Simulation summary

Task: estimate the HSE result for CaZn2AlSn (space group F222) (remark: doubtful).
Answer: electronic density of states near the Fermi level (within about 0.4 eV) 0.214 states/eV per atom

Task: estimate the r²SCAN result for a Pb atom occupying an In lattice site (Pb<sub>In</sub>) (site 4 of 6) in In<sub>6</sub>Ag<sub>2</sub>Au<sub>5</sub>Sb<sub>2</sub> (space group #1) (1-in-12 replacement).
Answer: electronic density of states near the Fermi level (within about 0.4 eV) 0.311 states/eV per atom

Task: estimate the DFT-LDA result for Ir substituting for Co (next to 12 Co) in Co7Al (space group Fm-3m) (1 in 28).
Answer: electronic density of states near the Fermi level (within about 0.4 eV) 1.546 states/eV per atom, spin polarization ratio near the Fermi energy -39.29 %, total magnetic moment per cell 34.75 Bohr magnetons and highest spin moment of any atom 1.472 Bohr magnetons

Q: What does GGA-PBEsol give for ordered Mg<sub>2.5</sub>Zn<sub>0.5</sub>Ag (space group #55)?
A: The electronic density of states near the Fermi level (within about 0.4 eV) is 0.296 states/eV per atom.

Q: What does DFT-LDA give for Sc4Rh2CuZn (space group R-3m)?
A: The electronic density of states near the Fermi level (within about 0.4 eV) is 0.665 states/eV per atom.

Task: estimate the HISS result for a neutral B vacancy in HfZr2B6 (space group P-31m) (27-atom cell).
Answer: electronic density of states near the Fermi level (within about 0.4 eV) 0.147 states/eV per atom

Q: What does GGA-PBEsol give for Ni<sub>3</sub>PtLa<sub>4</sub> (space group #25)?
A: The electronic density of states near the Fermi level (within about 0.4 eV) is 0.806 states/eV per atom, the isotropic shear modulus μ (Hill approximation) is 18.77 GPa, the VRH-averaged elastic modulus E is 51.69 GPa, the maximum phonon frequency at Γ (simulation cell) is 134.6 cm⁻¹, the Poisson's ratio ν<sub>H</sub> in the Hill approximation is 0.377 and the longitudinal wave speed c<sub>L</sub> in a polycrystal is 3.327 km/s.

Q: What does r²SCAN give for Sn<sub>2</sub>PdAu<sub>3</sub>In<sub>3</sub> (space group #156)?
A: The electronic density of states near the Fermi level (within about 0.4 eV) is 0.331 states/eV per atom.

Task: estimate the optB88-vdW result for a neutral missing B atom (v<sub>B</sub>) in Hf<sub>2</sub>BTe (space group #166) (periodic cell with 28 atoms).
Answer: electronic density of states near the Fermi level (within about 0.4 eV) 0.424 states/eV per atom

Task: estimate the MS-B86bl result for Sr substituting for Ca (14-fold site) in Ca2PdAu3In2 (space group P3m1) (1 in 8).
Answer: electronic density of states near the Fermi level (within about 0.4 eV) 0.424 states/eV per atom

Task: estimate the GAM result for a P atom occupying an As lattice site (P<sub>As</sub>) (site 3 of 6) in ordered In<sub>0.5</sub>Ga<sub>1.5</sub>BAs<sub>3</sub> (space group #6) (1-in-12 replacement).
Answer: electronic density of states near the Fermi level (within about 0.4 eV) 0.051 states/eV per atom

Task: estimate the r²SCAN result for a neutral Zn vacancy (next to 2 Pt and 1 Zn) in Y2PtZn3 (space group Pmm2) (24-atom cell).
Answer: electronic density of states near the Fermi level (within about 0.4 eV) 0.622 states/eV per atom

Q: What does r²SCAN+rVV10 give for Sn<sub>4</sub>Pd<sub>5</sub>Ag<sub>6</sub>Cu (space group #42)?
A: The electronic density of states near the Fermi level (within about 0.4 eV) is 0.349 states/eV per atom.

Task: estimate the HSE result for Zr3PtN (space group Cmcm).
Answer: electronic density of states near the Fermi level (within about 0.4 eV) 0.420 states/eV per atom

Task: estimate the MVS result for WNbTiN<sub>3</sub> (space group #174).
Answer: electronic density of states near the Fermi level (within about 0.4 eV) 0.058 states/eV per atom

Q: What does SCAN+rVV10 give for ordered ZrPdAgIn<sub>0.5</sub>Al<sub>0.5</sub> (space group #115)?
A: The electronic density of states near the Fermi level (within about 0.4 eV) is 0.393 states/eV per atom.

Task: estimate the TM result for a neutral missing Co atom (v<sub>Co</sub>) in Al<sub>6</sub>CuCo (space group #47) (periodic cell with 32 atoms).
Answer: electronic density of states near the Fermi level (within about 0.4 eV) 0.430 states/eV per atom

Q: What does HSE12 give for a H atom occupying an O lattice site (H<sub>O</sub>) in rutile VO<sub>2</sub> (space group #136) (1-in-16 replacement) (remark: doubtful: the cell isn't fully relaxed)?
A: The electronic density of states near the Fermi level (within about 0.4 eV) is 0.000 states/eV per atom, the total magnetic moment per cell is 9 Bohr magnetons and the highest spin moment of any atom is 1.591 Bohr magnetons.

Task: estimate the OFR2 result for an Y atom occupying a La lattice site (Y<sub>La</sub>) in In<sub>5</sub>CoLa (space group #123) (1-in-4 replacement).
Answer: electronic density of states near the Fermi level (within about 0.4 eV) 0.465 states/eV per atom

Task: estimate the rev-vdW-DF2 result for Sb substituting for Nb in NbMoSe2Te2 (space group P-6m2) (1 in 4).
Answer: electronic density of states near the Fermi level (within about 0.4 eV) 0.425 states/eV per atom

Task: estimate the GGA-PBEsol result for a neutral Bi-on-Ca antisite (Bi<sub>Ca</sub>) (site 2 of 2) in BiSnCa<sub>2</sub>O<sub>6</sub> (space group #146) (periodic cell with 30 atoms).
Answer: electronic density of states near the Fermi level (within about 0.4 eV) 0.151 states/eV per atom

Q: What does HSE give for a Mn atom occupying a Mo lattice site (Mn<sub>Mo</sub>) in MAX-phase GaMo<sub>2</sub>C (1-in-16 replacement)?
A: The electronic density of states near the Fermi level (within about 0.4 eV) is 0.409 states/eV per atom, the spin polarization ratio near the Fermi energy is -4.20 %, the total magnetic moment per cell is 3.89 Bohr magnetons and the highest spin moment of any atom is 3.720 Bohr magnetons.

Task: estimate the HSE result for Sr substituting for Ba (next to 2 Ag and 10 Ga) in Ba2AgGa3 (space group Fmmm) (1 in 8).
Answer: electronic density of states near the Fermi level (within about 0.4 eV) 0.533 states/eV per atom

Q: What does HISS give for ZrPtNi4 (space group F-43m)?
A: The electronic density of states near the Fermi level (within about 0.4 eV) is 0.510 states/eV per atom.

Q: What does HSE give for In<sub>4</sub>AuPdSr<sub>2</sub> (space group #38)?
A: The electronic density of states near the Fermi level (within about 0.4 eV) is 0.342 states/eV per atom.

Task: estimate the vdW-DF-cx result for a neutral missing Ir atom (v<sub>Ir</sub>) in Al<sub>4</sub>NiRh<sub>2</sub>Ir (space group #166) (periodic cell with 32 atoms).
Answer: electronic density of states near the Fermi level (within about 0.4 eV) 0.424 states/eV per atom

Q: What does TASK give for a neutral missing Al atom (v<sub>Al</sub>) (site 1 of 3) in Al<sub>4</sub>PdPt<sub>3</sub>Sr<sub>2</sub> (space group #115) (periodic cell with 30 atoms)?
A: The electronic density of states near the Fermi level (within about 0.4 eV) is 0.391 states/eV per atom.

Task: estimate the GFN1-xTB (tight binding) result for a Te atom occupying a S lattice site (Te<sub>S</sub>) (site 2 of 4) in a sheet of Mo<sub>3</sub>TaS<sub>4</sub>Se<sub>4</sub> (1-in-12 replacement).
Answer: electronic density of states near the Fermi level (within about 0.4 eV) 0.491 states/eV per atom

Task: estimate the HSE result for VTi<sub>5</sub>C<sub>2</sub>N<sub>4</sub> (space group #8).
Answer: electronic density of states near the Fermi level (within about 0.4 eV) 0.280 states/eV per atom

Task: estimate the r²SCAN result for a Li atom occupying a Zn lattice site (Li<sub>Zn</sub>) in ordered Mg<sub>0.5</sub>Zn<sub>0.5</sub>Sc (space group #225) (1-in-8 replacement).
Answer: electronic density of states near the Fermi level (within about 0.4 eV) 0.896 states/eV per atom

Task: estimate the MS0 result for a Mg atom occupying a Ca lattice site (Mg<sub>Ca</sub>) in PtRh<sub>3</sub>Ca<sub>2</sub> (space group #166) (1-in-8 replacement).
Answer: electronic density of states near the Fermi level (within about 0.4 eV) 0.726 states/eV per atom

Task: estimate the MS2 result for Si<sub>4</sub>C<sub>3</sub>Ge (space group #38).
Answer: electronic density of states near the Fermi level (within about 0.4 eV) 0.101 states/eV per atom